Simulation summary

Calculations on tetragonal BaTiO3 with GW (G₀W₀@PBE) yield a computed minimum direct band gap of 3.721 eV. In experiments on BaTiO3 (P4mm), the smallest direct gap is 3.13 eV (tetragonal, single crystal, 298 K, from k^2 extrapolation, optical absorption edge).